Relaxed structures from a DFT study of a Ga vacancy near the interface of SiO2 on GaN(1-100)

They can include metastable forms and reference structures, such as a clean host or a free molecule. Learned potentials proposed many of the starting structures, and made any amorphous part.

A periodic cell (Ga79H4N80O70Si35, charge +3), relaxed in HSE06:
268
Lattice="12.7344 0 0 0 10.3688 0 -0.7418 0.9081 25.2844" pbc="T T T"
Ga 7.153 2.701 0.304
N 10.874 5.422 0.386
N 7.659 4.564 0.616
N 4.532 4.817 0.635
Ga 1.419 8.039 0.563
N 10.902 9.689 0.589
N 1.516 10.034 0.559
Ga 1.386 2.773 0.711
N 1.382 4.696 0.686
Ga 7.608 7.909 0.772
Ga 4.523 8.044 0.82
N 4.668 10.015 0.797
Ga 4.503 2.891 0.883
Ga 10.93 7.569 0.932
N 7.685 9.892 0.928
Ga 12.559 0.13 1.468
Ga 9.282 5.311 1.514
Ga 12.51 5.395 1.48
Ga 2.94 5.481 1.62
N 12.65 7.356 1.644
Ga 3.01 0.243 1.696
O 12.666 2.036 1.702
N 2.957 2.191 1.688
Ga 6.118 5.391 1.669
N 2.9 7.42 1.682
Ga 9.388 10.021 1.668
N 6.124 2.193 1.817
N 6.074 7.322 1.75
N 9.209 7.317 1.752
Ga 6.162 0.254 1.87
N 12.5 4.734 3.328
N 9.335 4.744 3.387
N 2.965 4.784 3.434
N 12.53 9.955 3.355
Ga 2.97 2.831 3.534
Ga 12.54 2.795 3.459
N 6.143 4.78 3.491
Ga 2.934 8.004 3.529
Ga 12.568 7.996 3.476
N 9.364 9.922 3.521
N 2.977 9.961 3.493
Ga 6.162 2.846 3.594
Ga 9.311 7.913 3.602
Ga 6.119 7.976 3.582
N 6.153 9.929 3.616
Ga 9.344 2.919 3.84
Ga 1.369 0.226 4.388
Ga 10.983 0.183 4.394
N 10.954 2.146 4.359
N 1.367 2.18 4.396
N 4.558 2.185 4.441
N 7.764 2.153 4.448
Ga 1.359 5.402 4.367
Ga 4.531 5.422 4.431
Ga 7.721 5.416 4.423
Ga 10.973 5.402 4.356
N 10.965 7.343 4.395
N 1.361 7.35 4.44
Ga 4.539 0.229 4.485
Ga 7.761 0.192 4.479
N 7.721 7.345 4.479
N 4.517 7.364 4.452
N 1.362 4.766 6.194
N 4.558 4.771 6.242
N 7.76 4.756 6.23
N 10.933 4.756 6.181
N 1.372 9.948 6.208
N 10.955 9.942 6.213
Ga 1.377 2.814 6.254
Ga 4.554 2.821 6.289
Ga 7.743 2.811 6.343
Ga 10.958 2.809 6.296
Ga 1.378 7.993 6.29
Ga 4.535 7.996 6.31
Ga 7.742 7.99 6.331
Ga 10.963 7.985 6.278
N 4.547 9.947 6.278
N 7.764 9.942 6.279
N -0.207 2.162 7.152
N 2.959 2.172 7.151
N 6.152 2.168 7.175
N 9.359 2.17 7.173
Ga -0.211 5.405 7.169
Ga 2.952 5.41 7.167
Ga 6.154 5.407 7.185
Ga 9.355 5.402 7.176
N -0.199 7.354 7.211
N 2.95 7.36 7.222
N 6.136 7.355 7.193
N 9.367 7.351 7.164
Ga -0.196 10.573 7.178
Ga 2.951 10.586 7.189
Ga 6.145 10.579 7.193
Ga 9.368 10.578 7.182
Ga -0.218 2.814 9.008
Ga 2.967 2.814 8.996
Ga 6.161 2.82 9.03
N -0.218 4.769 8.987
N 2.957 4.77 8.977
N 6.17 4.77 9
N 9.355 4.763 8.994
Ga 9.376 7.994 9.022
N -0.2 9.942 8.99
N 2.96 9.949 8.998
N 6.148 9.943 8.994
N 9.358 9.95 8.99
Ga 9.344 2.815 9.052
Ga -0.173 7.995 9.089
Ga 2.958 8.004 9.095
Ga 6.139 7.994 9.051
N 1.372 2.156 9.863
N 4.567 2.164 9.882
N 10.936 2.179 9.937
Ga 1.375 5.435 9.929
Ga 4.555 5.42 9.903
N 7.769 7.338 9.87
Ga 4.553 10.573 9.936
Ga 7.741 10.604 9.896
Ga 10.952 10.588 9.926
N 7.743 2.192 9.957
Ga 7.769 5.386 9.958
Ga 10.935 5.394 9.965
N 10.958 7.347 9.957
N 4.55 7.37 10
Ga 1.384 10.56 9.956
N 1.402 7.379 10.088
Ga 4.556 2.828 11.696
Ga 1.378 2.855 11.654
N 1.367 4.817 11.724
N 4.561 4.784 11.692
Ga 7.78 8.021 11.667
N 4.539 9.941 11.742
N 10.955 9.937 11.725
N 7.728 9.964 11.681
Ga 7.714 2.817 11.844
Ga 10.943 2.834 11.791
N 7.789 4.758 11.802
N 10.913 4.78 11.798
Ga 10.971 7.991 11.793
N 1.391 9.914 11.763
Ga 4.582 8.009 11.88
Ga 1.423 7.999 12.048
N 2.948 2.208 12.524
N -0.167 2.131 12.609
N 9.343 2.129 12.643
N 6.26 7.319 12.621
Ga 9.334 10.565 12.606
N 6.096 2.125 12.748
Ga 2.988 5.395 12.686
Ga 6.149 5.366 12.668
N 9.333 7.413 12.65
Ga -0.197 10.535 12.698
Ga 6.142 10.533 12.686
Ga 2.963 10.6 12.733
Ga -0.208 5.359 12.76
Ga 9.35 5.438 12.804
N -0.232 7.312 12.915
N 3.11 7.359 13.122
H 9.383 2.396 13.628
Si 0.029 2.748 14.243
Si 2.878 2.837 14.173
O -0.175 4.328 14.246
O 2.863 4.422 14.174
O 5.959 4.398 14.184
O 6.118 9.522 14.198
O 9.175 9.756 14.194
H 2.879 10.246 14.209
Si 6.394 7.953 14.272
Si 9.236 8.164 14.266
O -0.222 9.612 14.266
Si 5.737 2.831 14.355
Si 12.166 8.075 14.524
O 9.5 5.067 14.571
O 1.491 2.258 14.769
O 4.256 2.323 14.82
Si 3.656 7.496 14.91
O 7.849 7.582 14.895
O 10.626 7.743 14.943
O 11.606 1.957 15.047
O 5.226 7.076 14.956
O 6.628 2.198 15.505
O 3.724 8.932 15.706
O 0.203 7.411 15.766
O 2.878 6.467 15.869
Si 9.369 4.79 16.144
O 7.89 4.249 16.467
Si 11.377 2.389 16.583
O 10.394 3.635 16.614
Si 7.288 2.82 16.83
O 8.331 1.649 17.119
O 0.076 2.812 17.178
O 9.609 5.974 17.22
Si 3.932 9.201 17.306
Si 0.158 7.617 17.381
O 10.828 1.167 17.485
Si 2.821 6.452 17.497
O 0.495 9.18 17.604
O 2.859 10.356 17.686
O 1.277 6.595 17.955
O 3.621 7.767 18.002
O 5.328 9.633 18.037
O 6.395 3.064 18.142
Si 9.395 1.267 18.22
O 3.516 5.167 18.183
O 11.522 7.359 18.174
Si 1.491 10.062 18.497
Si 10.127 6.669 18.563
Si 0.484 2.591 18.717
O 8.989 10.238 18.834
O 0.804 1.042 19.011
O 1.748 3.479 19.006
O 8.98 7.687 19.059
O 9.446 2.443 19.35
Si 3.168 4.066 19.317
O 4.231 2.873 19.432
Si 5.804 2.596 19.548
Si 5.678 9.882 19.619
O 12.035 3.152 19.659
O 6.09 1.053 19.845
Si 8.593 9.043 19.801
O 1.88 9.15 19.762
O 10.381 5.768 19.916
O 6.998 9.046 20.103
Si 10.701 2.617 20.354
O 4.387 9.594 20.581
O 11.066 1.098 20.782
O 6.449 3.392 20.829
O 3.103 4.701 20.801
O 3.368 7.267 20.929
Si 2.986 8.819 20.858
O 9.551 9.249 21.135
Si 9.784 5.257 21.314
O 8.16 5.371 21.282
O 5.469 5.774 21.364
O 10.253 3.705 21.489
Si 3.849 5.889 21.538
Si 6.703 4.76 21.607
Si 10.871 10.094 21.564
O -0.567 9.112 21.665
O 2.163 9.13 22.228
O 10.313 6.113 22.676
Si 0.649 9.321 22.744
O 3.383 5.779 23.115
O 10.653 10.694 23.075
O 0.469 10.91 23.09
O 6.729 4.626 23.285
O 8.197 10.502 23.849
O 2.752 1.237 23.854
O 8.153 6.792 23.867
O 5.553 11.129 23.882
Si 9.752 6.808 24.02
O 5.531 6.819 24.086
O 0.4 8.468 24.112
Si 1.162 1.358 24.246
N 10.195 2.899 24.219
Si 6.853 5.952 24.208
Si 9.727 10.169 24.204
O 9.985 8.494 24.259
O 0.736 2.885 24.389
N 10.847 3.753 24.386
Si 3.949 6.609 24.356
Si 4.183 1.368 24.526
Si 7.024 0.976 24.553
O 3.394 8.082 24.559
H 6.839 8.625 24.556
O 7.51 2.496 24.749
O 4.542 2.972 24.683
H 0.66 5.892 24.989

A periodic cell (Ga79H4N80O70Si35, charge +2, net moment 1 μB), relaxed in HSE06:
268
Lattice="12.7344 0 0 0 10.3688 0 -0.7418 0.9081 25.2844" pbc="T T T"
N 10.918 5.415 0.381
N 4.561 4.78 0.647
Ga 1.457 7.977 0.554
N 10.781 9.673 0.599
N 1.466 10 0.591
Ga 1.519 2.812 0.719
N 7.747 4.509 0.671
N 1.407 4.725 0.673
Ga 7.751 2.584 0.822
Ga 4.636 2.84 0.814
Ga 7.655 7.931 0.798
Ga 4.555 8.007 0.823
N 4.616 9.966 0.825
Ga 10.867 7.598 0.942
N 7.668 9.894 0.921
Ga 12.475 10.143 1.425
Ga 9.32 5.308 1.546
Ga 12.518 5.421 1.47
Ga 2.996 5.452 1.627
N 12.627 7.411 1.631
Ga 9.325 0.094 1.69
Ga 2.995 0.229 1.709
N 3.019 2.18 1.702
Ga 6.172 5.351 1.659
N 2.914 7.386 1.682
O 9.245 1.99 1.835
N 6.161 2.152 1.802
N 6.098 7.289 1.751
N 9.204 7.258 1.774
Ga 6.139 0.215 1.851
N 12.508 4.769 3.327
N 12.512 9.952 3.345
N 9.351 4.697 3.397
N 2.974 4.773 3.442
Ga 2.997 2.824 3.53
Ga 12.549 2.845 3.512
N 6.158 4.745 3.491
Ga 2.943 7.99 3.525
Ga 12.549 7.964 3.501
N 2.962 9.945 3.501
N 9.351 9.903 3.519
Ga 6.173 2.8 3.597
Ga 9.344 2.767 3.55
Ga 6.137 7.949 3.576
Ga 9.302 7.95 3.567
N 6.144 9.902 3.616
Ga 1.36 0.219 4.375
Ga 10.95 0.189 4.384
N 10.975 2.147 4.359
N 1.377 2.173 4.381
N 4.558 2.162 4.449
Ga 1.374 5.403 4.367
Ga 4.56 5.402 4.422
Ga 7.764 5.373 4.405
Ga 10.925 5.381 4.352
N 1.365 7.349 4.438
N 4.52 7.345 4.449
N 10.951 7.332 4.396
Ga 4.544 0.208 4.478
Ga 7.76 0.189 4.471
N 7.772 2.142 4.467
N 7.733 7.316 4.474
Ga 10.938 2.802 6.25
N 7.763 4.748 6.234
N 1.363 4.76 6.191
N 4.56 4.76 6.242
N 10.937 4.753 6.186
N 1.362 9.947 6.199
N 10.953 9.935 6.208
Ga 1.373 2.81 6.256
Ga 4.564 2.808 6.285
Ga 7.76 2.798 6.295
Ga 1.375 7.992 6.287
Ga 4.539 7.984 6.3
Ga 7.743 7.973 6.309
Ga 10.954 7.978 6.264
N 4.543 9.935 6.279
N 7.757 9.925 6.28
N 2.957 2.165 7.144
N 12.517 2.164 7.143
N 6.162 2.162 7.171
N 9.363 2.16 7.171
Ga 2.956 5.404 7.156
Ga 6.164 5.395 7.171
Ga 9.354 5.391 7.167
Ga 12.516 5.4 7.158
N 6.136 7.344 7.189
N 9.366 7.342 7.165
N -0.201 7.351 7.206
N 2.948 7.355 7.216
Ga -0.208 10.576 7.165
Ga 2.947 10.58 7.175
Ga 6.148 10.575 7.181
Ga 9.361 10.572 7.167
Ga -0.226 2.812 8.991
Ga 2.963 2.811 8.984
Ga 6.164 2.815 9.01
Ga 9.344 2.809 9.031
N -0.22 4.768 8.984
N 2.953 4.767 8.971
N 6.168 4.766 8.996
N 9.354 4.758 8.993
Ga 6.137 7.989 9.034
Ga 9.372 7.99 9.008
N -0.205 9.941 8.982
N 2.953 9.946 8.99
N 6.143 9.939 8.989
N 9.354 9.946 8.985
Ga -0.179 7.993 9.075
Ga 2.955 8.001 9.082
N 1.367 2.157 9.856
N 4.564 2.162 9.869
N 7.743 2.189 9.948
N 10.934 2.178 9.934
Ga 1.371 5.433 9.918
Ga 4.555 5.418 9.889
Ga 7.768 5.382 9.945
N 7.765 7.335 9.865
Ga 1.377 10.56 9.942
Ga 4.549 10.571 9.92
Ga 7.738 10.601 9.882
Ga 10.945 10.587 9.913
Ga 10.931 5.391 9.955
N 10.955 7.345 9.952
N 4.546 7.368 9.991
N 1.398 7.378 10.081
Ga 1.373 2.856 11.644
Ga 4.55 2.829 11.676
N 1.363 4.817 11.718
N 4.556 4.785 11.682
Ga 7.774 8.02 11.654
N 4.532 9.941 11.73
N 10.949 9.937 11.716
N 7.722 9.963 11.671
Ga 7.713 2.816 11.823
Ga 10.939 2.833 11.781
N 7.786 4.758 11.795
N 10.909 4.78 11.795
Ga 10.963 7.991 11.78
N 1.384 9.915 11.753
Ga 4.575 8.008 11.863
Ga 1.416 7.999 12.031
N 2.945 2.21 12.516
N -0.17 2.133 12.608
N 9.338 2.13 12.635
N 6.253 7.319 12.613
N 9.325 7.413 12.643
Ga 9.327 10.565 12.593
N 6.09 2.126 12.723
Ga 2.984 5.396 12.675
Ga 6.145 5.366 12.652
Ga -0.203 10.537 12.685
Ga 6.136 10.533 12.669
Ga 2.958 10.601 12.719
Ga -0.213 5.359 12.751
Ga 9.344 5.437 12.797
N -0.239 7.314 12.905
N 3.103 7.361 13.11
H 9.372 2.395 13.62
Si 0.029 2.751 14.24
Si 2.882 2.839 14.165
O -0.176 4.331 14.242
O 2.869 4.424 14.166
O 5.956 4.399 14.171
O 6.108 9.526 14.185
O 9.167 9.759 14.184
H 2.87 10.255 14.196
Si 5.74 2.83 14.326
Si 6.383 7.957 14.26
Si 9.226 8.167 14.255
O -0.233 9.616 14.256
Si 12.156 8.079 14.509
O 9.484 5.078 14.571
O 1.494 2.266 14.767
O 4.263 2.325 14.81
O 5.214 7.083 14.949
Si 3.644 7.502 14.894
O 7.839 7.588 14.887
O 10.617 7.747 14.932
O 11.609 1.963 15.052
O 6.664 2.19 15.448
O 3.707 8.94 15.689
O 0.191 7.416 15.752
O 2.857 6.477 15.852
Si 9.354 4.798 16.144
O 7.877 4.25 16.468
Si 11.368 2.399 16.585
O 10.385 3.645 16.607
Si 7.27 2.814 16.8
O 8.312 1.656 17.127
O 0.064 2.821 17.188
O 9.588 5.977 17.224
Si 3.906 9.211 17.29
Si 0.133 7.634 17.364
O 10.811 1.18 17.485
Si 2.798 6.463 17.48
O 0.461 9.201 17.578
O 2.826 10.361 17.662
O 1.255 6.617 17.942
O 3.607 7.772 17.983
O 5.295 9.661 18.021
O 6.308 3.041 18.06
Si 9.378 1.274 18.225
O 3.479 5.169 18.157
O 11.495 7.381 18.15
Si 1.463 10.066 18.481
Si 10.11 6.681 18.566
Si 0.466 2.596 18.73
O 8.975 10.237 18.822
O 0.79 1.046 19.014
O 1.722 3.491 19.03
O 8.956 7.691 19.063
Si 3.143 4.093 19.32
O 9.426 2.449 19.355
O 4.205 2.903 19.443
Si 5.781 2.626 19.511
Si 5.636 9.915 19.605
O 12.011 3.147 19.667
O 1.852 9.128 19.725
O 6.064 1.083 19.825
Si 8.551 9.052 19.794
O 10.404 5.787 19.911
O 6.952 9.064 20.072
Si 10.674 2.627 20.37
O 4.332 9.644 20.556
O 6.481 3.456 20.727
O 11.03 1.106 20.802
O 3.078 4.762 20.784
Si 2.944 8.847 20.854
O 3.366 7.312 20.968
O 9.479 9.27 21.138
O 8.173 5.424 21.226
Si 9.789 5.289 21.313
O 5.47 5.806 21.311
O 10.243 3.728 21.495
Si 3.861 5.919 21.538
Si 6.717 4.8 21.563
Si 10.789 10.114 21.597
O 12.071 9.11 21.694
O 2.074 9.175 22.19
O 10.334 6.145 22.663
Si 0.573 9.329 22.746
O 3.417 5.774 23.112
O 10.521 10.73 23.088
O 0.311 10.903 23.127
O 6.744 4.604 23.197
O 8.087 10.498 23.828
O 2.621 0.963 23.873
O 8.163 6.696 23.895
O 5.428 11.022 23.895
Si 9.751 6.793 24.03
O 0.389 8.445 24.106
Si 6.881 5.813 24.242
O 5.58 6.729 24.159
Si 9.603 10.158 24.212
Si 1.084 1.301 24.272
N 9.918 3.662 24.291
O 9.924 8.493 24.257
O 0.718 2.854 24.436
Si 3.993 6.566 24.376
Si 6.897 0.971 24.537
Si 4.053 1.279 24.513
O 7.295 2.508 24.621
O 4.194 2.868 24.565
O 3.428 8.042 24.559
H 6.873 8.562 24.593
N 10.607 2.975 24.775
H 0.686 5.919 24.976

A periodic cell (Ga79H4N80O70Si35, charge +2, net moment 1 μB), relaxed in HSE06:
268
Lattice="12.7344 0 0 0 10.3688 0 -0.7418 0.9081 25.2844" pbc="T T T"
Ga 1.849 2.987 0.332
N 10.912 5.426 0.37
N 1.472 4.812 0.577
N 4.58 4.803 0.639
Ga 1.435 8.011 0.57
N 10.792 9.682 0.588
N 1.464 10.025 0.56
N 12.033 2.678 0.714
N 7.758 4.529 0.667
Ga 7.799 2.606 0.822
Ga 4.707 2.863 0.825
Ga 7.673 7.949 0.79
Ga 4.565 8.043 0.818
N 4.628 10.003 0.815
Ga 10.889 7.618 0.936
N 7.682 9.913 0.91
Ga 12.523 5.388 1.438
Ga 12.463 10.275 1.428
Ga 9.333 5.328 1.543
N 12.293 1.998 1.626
N 3.002 2.234 1.622
Ga 3.023 5.511 1.622
N 12.639 7.374 1.631
Ga 9.34 0.095 1.686
Ga 2.985 0.262 1.673
Ga 6.191 5.38 1.655
N 6.108 7.316 1.744
N 2.925 7.433 1.675
Ga 6.157 0.226 1.844
N 6.2 2.164 1.794
N 9.219 7.275 1.769
O 9.26 1.996 1.852
N 12.514 4.754 3.308
N 12.514 9.936 3.349
N 9.353 4.704 3.394
N 2.973 4.796 3.419
Ga 2.97 2.851 3.483
N 6.16 4.761 3.483
Ga 2.944 8.018 3.518
Ga 12.553 7.972 3.486
N 9.351 9.909 3.518
N 2.96 9.98 3.473
Ga 6.173 2.817 3.593
Ga 9.335 2.774 3.567
Ga 12.502 2.853 3.591
Ga 6.141 7.965 3.572
Ga 9.309 7.957 3.565
N 6.145 9.919 3.609
Ga 10.931 5.388 4.345
Ga 1.351 0.219 4.367
Ga 10.953 0.179 4.391
N 10.941 2.142 4.409
N 1.369 2.18 4.359
N 4.536 2.184 4.412
Ga 1.369 5.416 4.35
Ga 4.558 5.418 4.412
Ga 7.767 5.384 4.403
N 10.956 7.333 4.394
N 1.372 7.358 4.43
N 4.521 7.363 4.44
Ga 4.538 0.228 4.461
Ga 7.762 0.197 4.47
N 7.759 2.151 4.471
N 7.734 7.326 4.471
Ga 1.373 2.813 6.244
N 1.362 4.764 6.176
N 4.557 4.769 6.229
N 7.761 4.755 6.231
N 10.937 4.755 6.182
N 10.949 9.933 6.216
N 1.363 9.954 6.194
Ga 4.554 2.817 6.263
Ga 7.753 2.805 6.3
Ga 10.923 2.803 6.273
Ga 1.374 7.996 6.279
Ga 4.538 7.995 6.292
Ga 7.743 7.98 6.306
Ga 10.955 7.977 6.263
N 4.539 9.947 6.263
N 7.755 9.931 6.278
N 2.955 2.171 7.134
N 12.519 2.167 7.141
Ga 2.953 5.41 7.147
N 6.148 2.17 7.161
N 9.348 2.162 7.186
Ga 6.16 5.402 7.165
Ga 9.353 5.395 7.165
Ga 12.517 5.402 7.153
N 9.365 7.345 7.164
N -0.198 7.353 7.204
N 2.949 7.361 7.21
N 6.133 7.351 7.184
Ga -0.208 10.578 7.164
Ga 2.946 10.585 7.169
Ga 6.143 10.581 7.174
Ga 9.357 10.573 7.17
Ga -0.225 2.814 8.99
Ga 2.961 2.815 8.977
Ga 6.157 2.818 9.004
Ga 9.337 2.812 9.039
N -0.221 4.77 8.98
N 2.952 4.771 8.963
N 6.165 4.77 8.99
N 9.352 4.761 8.992
Ga 6.135 7.993 9.03
Ga 9.37 7.992 9.007
N -0.206 9.943 8.982
N 2.952 9.949 8.984
N 6.14 9.943 8.983
N 9.351 9.947 8.988
Ga -0.179 7.994 9.073
Ga 2.953 8.004 9.078
N 1.367 2.159 9.855
N 4.56 2.165 9.867
N 7.734 2.191 9.949
N 10.933 2.18 9.934
Ga 1.37 5.435 9.914
Ga 4.553 5.42 9.885
Ga 7.765 5.385 9.943
N 7.762 7.337 9.862
Ga 1.377 10.562 9.94
Ga 4.546 10.573 9.917
Ga 7.733 10.603 9.88
Ga 10.944 10.588 9.912
Ga 10.93 5.392 9.954
N 10.954 7.346 9.951
N 4.544 7.37 9.988
N 1.398 7.38 10.08
Ga 1.373 2.856 11.643
Ga 4.549 2.83 11.675
N 1.362 4.818 11.715
N 4.555 4.786 11.678
Ga 7.772 8.02 11.653
N 4.53 9.942 11.727
N 10.948 9.938 11.716
N 7.719 9.964 11.67
Ga 7.708 2.817 11.823
Ga 10.938 2.834 11.781
N 7.784 4.759 11.794
N 10.907 4.781 11.795
Ga 10.962 7.991 11.78
N 1.384 9.916 11.752
Ga 4.573 8.009 11.862
Ga 1.414 7.999 12.03
N 2.944 2.211 12.516
N -0.171 2.133 12.609
N 9.336 2.13 12.633
N 6.251 7.319 12.612
N 9.323 7.414 12.642
Ga 9.325 10.566 12.591
N 6.088 2.126 12.727
Ga 2.983 5.396 12.671
Ga 6.143 5.365 12.652
Ga -0.204 10.536 12.686
Ga 6.133 10.533 12.668
Ga 2.957 10.601 12.718
Ga -0.214 5.359 12.75
Ga 9.343 5.437 12.799
N -0.24 7.314 12.907
N 3.102 7.359 13.111
H 9.369 2.395 13.618
Si 0.029 2.75 14.242
Si 2.882 2.84 14.164
O -0.177 4.331 14.241
O 2.87 4.425 14.163
O 5.958 4.398 14.171
O 6.103 9.524 14.184
O 9.163 9.76 14.182
H 2.872 10.254 14.196
Si 5.741 2.829 14.332
Si 6.38 7.956 14.259
Si 9.223 8.168 14.254
O -0.231 9.615 14.257
Si 12.154 8.079 14.512
O 9.481 5.08 14.575
O 1.494 2.268 14.768
O 4.262 2.326 14.812
O 5.213 7.079 14.948
Si 3.642 7.495 14.896
O 7.836 7.589 14.886
O 10.614 7.749 14.933
O 11.614 1.96 15.057
O 6.659 2.188 15.458
O 3.705 8.933 15.689
O 0.184 7.416 15.759
O 2.86 6.47 15.859
Si 9.352 4.794 16.148
O 7.876 4.244 16.471
Si 11.37 2.396 16.59
O 10.381 3.638 16.607
Si 7.276 2.806 16.808
O 8.322 1.649 17.13
O 0.063 2.829 17.194
O 9.591 5.966 17.236
Si 3.904 9.207 17.289
Si 0.127 7.63 17.373
O 10.818 1.177 17.493
Si 2.796 6.459 17.487
O 0.449 9.198 17.588
O 2.82 10.355 17.656
O 1.254 6.615 17.946
O 3.605 7.77 17.985
O 5.29 9.655 18.025
O 6.328 3.029 18.079
Si 9.382 1.254 18.231
O 3.476 5.169 18.176
O 11.496 7.363 18.169
Si 1.459 10.068 18.479
Si 10.114 6.655 18.585
Si 0.46 2.602 18.737
O 8.98 10.205 18.805
O 0.798 1.053 19.011
O 1.703 3.51 19.053
O 8.961 7.663 19.09
Si 3.143 4.076 19.325
O 9.422 2.409 19.381
O 4.191 2.868 19.402
Si 5.769 2.606 19.516
Si 5.633 9.896 19.612
O 11.998 3.137 19.673
O 1.847 9.137 19.728
O 6.051 1.065 19.841
Si 8.555 9.035 19.797
O 10.407 5.749 19.924
O 6.954 9.05 20.07
Si 10.677 2.593 20.39
O 4.334 9.604 20.565
O 6.437 3.442 20.745
O 11.062 1.07 20.792
O 3.124 4.705 20.809
Si 2.941 8.806 20.84
O 3.352 7.264 20.904
O 9.476 9.267 21.143
O 8.179 5.379 21.232
Si 9.796 5.247 21.329
O 5.485 5.817 21.322
O 10.246 3.687 21.524
Si 3.874 5.905 21.531
Si 6.713 4.785 21.572
Si 10.8 10.089 21.601
O 12.059 9.051 21.706
O 2.073 9.078 22.19
O 10.336 6.107 22.677
Si 0.574 9.258 22.744
O 3.418 5.801 23.109
O 10.544 10.729 23.085
O 0.339 10.841 23.095
O 6.736 4.602 23.209
O 2.655 0.923 23.842
O 8.1 10.51 23.815
O 8.166 6.704 23.872
O 5.457 11.083 23.888
Si 9.755 6.796 24.025
O 5.594 6.75 24.145
O 0.397 8.404 24.125
Si 1.111 1.257 24.221
Si 6.889 5.827 24.236
O 9.931 8.499 24.245
Si 9.616 10.169 24.207
O 0.758 2.828 24.264
Si 4.01 6.593 24.369
Si 6.931 1.002 24.53
Si 4.065 1.302 24.5
O 4.138 2.899 24.548
O 7.361 2.532 24.624
O 3.446 8.068 24.557
H 6.886 8.574 24.587
H 0.715 6.178 24.943
